| Formula | Theory | Remark | Result |
|---|---|---|---|
| Al(CH3CH(CH2)CH3)2(CH3CH(CH3)O) adsorbed on Al-terminated Al3Ti(110) | rev-vdW-DF2 | some starts fell apart, so it may be short-lived | carbon–oxygen bond length in the adsorbate 1.46 Å |
| AlH2(CH3O) adsorbed on Al-terminated Al3Ta(110) | rev-vdW-DF2 | - | carbon–oxygen bond length in the adsorbate 1.44 Å; longest Al-H bond length in the adsorbate 1.81 Å |